Calculated properties

Crystal  System  Functional  Remark  Activation energy of non-dissociative desorption at 250 °C (Arrhenius) [eV]  log10(k_des/s⁻¹) for molecular desorption at 150 °C  log10(k_des/s⁻¹) for molecular desorption at 250 °C  log10(k_des/s⁻¹) for molecular desorption at 350 °C
amorphous SiO2 surface with an OH density of 4.1 nm⁻²  Mo(CO)6 adsorbed on a full inhibitor layer of (dimethylamino)trimethylsilane (bound by SiMe3(NMe2) + H* → SiC3H9* + C2H7N; 2.8 per nm²), A = 1.45 nm² per cell  transition-state theory on optB88-vdW//r²SCAN+rVV10  not checked against measurements; one patch of a glass that a learned potential made; the slab has a lower form; with estimated vibrations  0.62  9.0  10.5  11.4